[r2SCAN+rVV10 with HSE06 band edges] BaTe(100) [Fm-3m] on top of Rb2Te(110) [Fm-3m], coincidence cell 2: valence offset (film less substrate) = 0.00179 eV, conduction offset (film less substrate) = -0.475 eV
[r2SCAN+rVV10 with HSE06 band edges] CaTiO3(001) [Pnma] on top of La2Si2O7(011) [P2_1/c]: valence offset (film less substrate) = -0.313 eV, conduction offset (film less substrate) = -3.34 eV